{"formula": "trigonal Sr₃VSi₂O₈", "sg": "P-3m1", "xc": "r²SCAN", "lattice constant a [Å]": 5.465, "lattice constant c [Å]": 6.978}
{"formula": "Pt3Ag", "sg": "I4/mmm", "case": "Mg substituting for Ag, 1 in 8", "xc": "r²SCAN", "density of states within about 0.4 eV of the Fermi level [states/eV per atom]": 0.999}
{"formula": "hexagonal thallium bromide (10-10) surface", "sg": "P6₃/mmc", "case": "11.6 Å film", "xc": "PBEsol", "ionization potential [eV]": 4.87}
{"formula": "hexagonal Zr-V-Co compound Zr₂VCo₃ (10-10) surface", "sg": "P6₃/mmc", "case": "13.0 Å film", "xc": "r²SCAN", "density of states within about 0.2 eV of the Fermi level [states/eV per atom]": 1.071}